First-principles data

Compound & Symmetry & System & Functional & Remark & Migration energy along [010] [eV] & Upper bound on the 3D migration barrier [eV] & E$_{saddle}$,max (solute hops) − E$_{min}$ (solute–vacancy pair) [eV] \\
\hline
Mo$_{3}$Si & Pm$\bar{3}$n & Sn diffusion via vacancies, Mo-site substitutional–vacancy pair, vacancy also on the Mo site & optB86b-vdW on r2SCAN geometries & not checked against measurements; an upper bound; activation energies built on it missed their lab check & 3.35 & 3.58 & 1.87 \\